According to RPBE//r2SCAN+rVV10, the reaction Ru(chd)(CO)3 → Ru(chd)(CO)2* + CO* (Ru(chd)(CO)3 = tricarbonyl(1,3-cyclohexadiene)ruthenium) on bare W(110) surface (1.13 nm² supercell) (remark: not checked against measurements) has a ΔE_rxn (separated reactants → adsorbed products) of -2.59 eV. According to RPBE//rev-vdW-DF2, the reaction Al(N(CH3)2)(CH3)* → Al(N(CH3)2)* + CH3* on Al-terminated Al3Ti(110) (remark: this method puts whole depositions too far uphill) has a ΔE of reaction with adsorbates at infinite separation of 0.91 eV. According to HSE06-D3(BJ)//r2SCAN+rVV10, the reaction O-[C3H9Si]* + Si2Cl6 → O-Si(SiCl3)Cl2* + [C3H9Si]Cl at a full inhibitor layer of (dimethylamino)trimethylsilane (bound by SiMe3(NMe2) + H* → SiC3H9* + C2H7N; 2.8 per nm²) on amorphous SiO2 with 4.1×10¹⁴ OH/cm² (1.45 nm² supercell) (remark: not checked against measurements; one patch of a glass that a learned potential made; the slab has a lower form) has a ΔE_rxn (separated reactants → adsorbed products) of -0.30 eV and a net reaction energy with reactants and products at infinite separation of -0.03 eV. At the optB88-vdW//rev-vdW-DF2 level, the elementary step Rh(C2H4)Cl2* → RhCl2* + C2H4* on RhAl(110) with mixed Al/Rh termination (remark: this method puts whole depositions too far uphill) shows a ΔE of reaction with adsorbates at infinite separation of -0.35 eV.